Computed values

r2SCAN meta-GGA predicts that antifluorite Ca2Sn has a net magnetization of 0.00 Bohr magnetons per atom.
r2SCAN meta-GGA gives ordered Hf0.5Zr0.5RuH3 (No. 38) a mass density of 9.10 g/cc, a decomposition energy (negative if stable) of 0 meV atom⁻¹, an E_coh of 4.30 eV atom⁻¹ and a density of states at the Fermi energy of 0.21 per eV per atom.
r2SCAN meta-GGA gives ZnBeSi2N4 (No. 7) a self-trapping energy E_ST of a hole of 0.11 eV and an energy of the self-trapped hole level above the valence band maximum of 0.62 eV.
GGA-PBEsol gives the (011) facet of Hf3InN (No. 63) a surface energy γ of 1.89 J/m2.
r²SCAN+D4 gives WNCl3 (No. 2) a calculated isolated monolayer bandgap of 2.17 eV.
r²SCAN+rVV10 predicts that LaCuI (No. 12) has a K_0 of 28 GPa.
r2SCAN meta-GGA predicts that the (11-20) facet of FeCo3Al2 (No. 164) has a vacuum work function of 4.84 eV.
r2SCAN meta-GGA gives NaScP2S6 (P-31c) a heat of formation of -1.01 eV atom⁻¹.
G0W0@r²SCAN gives LaYTe3 (No. 63) (start: r²SCAN) a min. E_g^dir (G0W0, r2SCAN start) of 1.40 eV and an energy of the minimum direct gap above E_g in r²SCAN-based G₀W₀ of 0.40 eV.
r2SCAN meta-GGA predicts that GaGeO3 (R-3) has a heat of formation of -1.43 eV atom⁻¹.
r2SCAN meta-GGA gives Nb2OsB2 (No. 128) an average volume per atom of 11.9 Å³/atom.
r2SCAN meta-GGA predicts that Sc4CuS2 (Cmcm) has a G-modulus of 51 GPa and a Young's modulus of 130 GPa.
r²SCAN+rVV10 gives the (10-2) facet of TlBiP2S6 (No. 4) a surface energy γ of 0.29 J/m2.
r²SCAN+rVV10 gives ZnAl2Te4 (No. 82) a G-modulus of 23 GPa and a Young's modulus of 56 GPa.
r2SCAN meta-GGA predicts that Hf5Nb5C9 (Cm) (no spin) has a mass density of 10.29 g/cc, an E_coh of 7.85 eV atom⁻¹ and a density of states at the Fermi energy of 0.302 per eV per atom.
r2SCAN meta-GGA predicts that MgAg6Al3 (P21/m) has a net magnetization of 0.00 Bohr magnetons per atom.
r2SCAN meta-GGA gives interstitial Cu (Cu_i) in Ba4(CN2)N2 (No. 62) (remark: may include the filling of a band) an interstitial copper binding energy of -1.51 eV.
r2SCAN meta-GGA predicts that Fe3CoIn (No. 8) has an average volume per atom of 13.4 Å³/atom.
r²SCAN+rVV10 predicts that CsCl-type SrTe has a G-modulus of 16 GPa and a Young's modulus of 43 GPa.
r2SCAN meta-GGA gives half-Heusler HfNiPb a mass density of 12.67 g/cc, a decomposition energy (negative if stable) of -49 meV atom⁻¹ and an E_coh of 5.03 eV atom⁻¹.
r2SCAN meta-GGA predicts that Ta8Au (No. 139) has a G-modulus of 77 GPa and a Young's modulus of 205 GPa.
r2SCAN meta-GGA gives the (10-13) facet of ordered Al2CSe0.5S0.5 (No. 156) a surface energy γ of 0.88 J/m2.
r2SCAN meta-GGA gives KLaTe4 (No. 125) a G-modulus of 16 GPa and a Young's modulus of 39 GPa.
r²SCAN, against HSE06's band edges predicts that a substitutional vanadium impurity at the W site in Bi2WO6 (No. 29) has a donor CTL below the CB minimum of 2.46 eV, an acceptor ionisation energy (E_A − E_V) of 0.89 eV and an energy separation between the deepest defect level and the nearest band edge of 0.89 eV.